Crystal  Symmetry  Theory  Remark  Directional harmonic mean hole mass ⟨1/m<sub>h</sub>*⟩⁻¹ [m0]
SiS<sub>2</sub>O<sub>6</sub>  P2<sub>1</sub>/c, monoclinic  DFT-PBE  doubtful  4.297